(0001) face of ruthenium with 25% of its hcp hollows filled by oxygen in a 2×2 superstructure, intact adsorbed EtSH, coverage 0.99 per nm² / r2SCAN on r2SCAN+rVV10 geometries / work function with the adsorbate present: 4.30 eV